Simulation summary

G0W0 from r2SCAN run on RbTlI₂Br₂ (#40) finished: minimum over k of Ec(k) − Ev(k) in r2SCAN-based G0W0 = 4.33 eV, lowest direct bandgap relative to the fundamental bandgap (one-shot GW from r2SCAN) = 0.05 eV
G0W0 from r2SCAN run on Na₄MgIn₂TiSe₂S₆ (#12) finished: minimum over k of Ec(k) − Ev(k) in r2SCAN-based G0W0 = 2.13 eV, lowest direct bandgap relative to the fundamental bandgap (one-shot GW from r2SCAN) = 0.08 eV